DFT results

Within DFT (r2SCAN), tetragonal Mg₄ZnO₅ (space group I4/m) is found to have a net magnetic moment of 0.00 μB/atom.

Within r2SCAN+U, monoclinic Ti₂VO₄ (space group C2/c) is found to have a density of 4.44 g/cm³ and an energy above competing phases of 54 meV/atom.

tetragonal YTaGe (space group P4/nmm) was studied in r2SCAN+rVV10, where its density equals 9.07 g/cm³, its energy above competing phases equals 5 meV/atom, its cohesive energy equals 6.29 eV/atom and its states at Fermi level equals 0.30 per eV per atom.

Within DFT (r2SCAN), orthorhombic NbCoSi (space group Pnma) is found to have a ratio of the second-greatest to the greatest of the three principal plasma energies of 0.89, a share of sunlight that a flat surface absorbs of 43 %, a transmittance of daylight through a film 10 nm thick of 18 %, a plasmonic quality −ε1/ε2 at 633 nm of 0.00, a reflectance at 633 nm of 55 % and a contrast of the reflectance between polarisations at 633 nm of 4 points.

rhombohedral MnVS₃ (space group R-3) was studied in r2SCAN, for the best-conducting or the mean polarisation (remark: above a zero of ε1 at 0.68 eV that is too damped to count), where its energy of the lowest plasmon for the best-conducting or the mean polarisation equals 20.90 eV.

Within DFT (r2SCAN), monoclinic TmMoO₄ (space group C2/c) is found to have a volume of 11.7 Å³/atom.

orthorhombic strontium lutetium oxide (space group Cmcm) was studied in hybrid DFT (HSE06), where its calculated band gap equals 4.70 eV.

monoclinic Ag₇Te₃Se (space group Cm) was studied in r2SCAN+rVV10, where its formation energy equals -0.04 eV/atom.

Within DFT (r2SCAN), orthorhombic YWB₄ (space group Pbam) is found to have a bulk modulus of 229 GPa.

The (001) surface of Cu2CdGeTe3S (space group Cm) was studied in DFT (r2SCAN) (remark: may be polar), where its surface energy equals 0.70 J/m2.

orthorhombic CaPd₂Si (space group Pnma) was studied in DFT (r2SCAN), where its formation energy equals -0.85 eV/atom.

rhombohedral YSc₃S₆ (space group R-3) (temperature: 300, mass of: Y, mass: 45.0) was studied in Boltzmann equation in r2SCAN+rVV10, with Y's mass set to 45, where its mean lattice thermal conductivity at 300 K by the Boltzmann equation in r2SCAN, with one element's mass changed equals 3.65 W/(m K), its lattice thermal conductivity in its best direction at 300 K by the Boltzmann equation in r2SCAN, with one element's mass changed equals 3.78 W/(m K), its lattice thermal conductivity in its worst direction at 300 K by the Boltzmann equation in r2SCAN, with one element's mass changed equals 3.58 W/(m K), its ratio of the best direction's lattice thermal conductivity to the worst's at 300 K by the Boltzmann equation in r2SCAN, with one element's mass changed equals 1.06, its mean lattice thermal conductivity with one isotope of each element at 300 K by the Boltzmann equation in r2SCAN, with one element's mass changed equals 3.65 W/(m K) and its mean width of the phonons, as a share of their frequency, at 300 K by the Boltzmann equation in r2SCAN, with one element's mass changed equals 2.10 %.